Task: estimate the HSE06 result for a neutral zinc-site vacancy (V_Zn) (site 1 of 3) in Zn4Au3RhLa2 [P-4m2] (vs. pure elements, 30 atoms/cell) (remark: doubtful: it includes the strain energy of another functional's geometry).
Answer: E_f 1.0 eV

Q: What does r2SCAN+D3(BJ) give for HfZrSe2Te2 [P3m1]?
A: The N(E) within ~0.4 eV of E_F is 0.192 states/eV per atom.

Task: estimate the HSE06 result for a MgB2C2(001) slab [Pnnm] (6.9 Å thick layer).
Answer: surface formation energy 2.7 J m-2

Q: What does PBEsol give for an ordered CdS0.6Se0.4(010) slab [Imm2] (10.5 Å thick layer)?
A: The valence band maximum below the vacuum level is 5.8 eV.